First-principles data

C1 Cr1 N2 Nb3 (I4mm), at a pressure of 6 GPa by PBE → atomic volume 11 A^3/atom
Si6 Ta1 V1 Zr1 (P2) by RPBE → electronic DOS in a window of about ±0.2 eV centered on the Fermi energy 0.268 states/eV per atom
ordered InP0.5As0.5 (P3m1) by GFN1-xTB (tight binding) → shear modulus (VRH average) 19.05 GPa, modulus of elasticity (Hill average) 51.73 GPa, elastic tensor component C11 87.06 GPa, elastic tensor component C12 50.22 GPa, elastic tensor component C13 40.57 GPa, elastic tensor component C33 109.4 GPa
Mg2CdZnO4 (P3m1), P3m1 order with 40% unlike pairs by SCAN (remark: doubtful: it includes the strain energy of another functional's geometry) → E_rel (reference: P3m1 ordering, 20% unlike pairs) -0.137 meV atom⁻¹
C2 Si1 Ti1 (P3m1) by GLLB-SC (remark: doubtful) → electron effective mass m* 0.40 m0
ordered Sc0.125In0.875N (C2/m) by PET-OMat-S (machine-learned potential) → shear modulus (VRH average) 90.54 GPa, modulus of elasticity (Hill average) 226.9 GPa, Hill-averaged Poisson ratio 0.253, aggregate compressional wave velocity VP 5.949 km s⁻¹, transverse wave speed cT in a polycrystalline solid 3.420 km s⁻¹, elastic-constant Debye temperature TD 482.4 K
wurtzite AlSb, -4.5% biaxial strain parallel to (0001), zero out-of-plane strain by PET-OMAD-S (machine-learned potential) → E_strained − E_unstrained 49.88 meV atom⁻¹, average of the two in-plane principal stresses (tension taken as positive) -6.773 GPa
ordered W0.5Mo0.5Te2 (C2/m), uniaxial strain ∥ [001]: -1.6% by rev-vdW-DF2 → unit-cell parameter a 28.88 angstrom, cell length b 3.548 angstrom, unit-cell edge length c 6.027 angstrom, volumetric mass density 8.689 g cm⁻³, mean nearest-neighbour (NN) spacing 2.722 angstrom, min. Mo–1NN distance 2.722 angstrom